According to PET-MAD-S 1.6 (machine-learned potential), ZrGe2Si3N8 [Pm] (remark: doubtful: the cell and its end members may not have kept one structure) has a Ge₃Si₃N₈–Zr₃Si₃N₈ mixing energy (Pm endmembers as reference) of 49.12 meV per atom.